Computed values

PW91 run on Al2CuPt (space group P2/m), under biaxial strain of -1.5% in the (001) plane finished: density of states within about 0.2 eV of the Fermi level = 0.331 states/eV per atom, mean Fermi velocity = 7.221 10⁵ m/s
LDA run on Sn2AgNi5 (space group Amm2), external pressure of 5 GPa finished: density of states within about 0.2 eV of the Fermi level = 0.572 states/eV per atom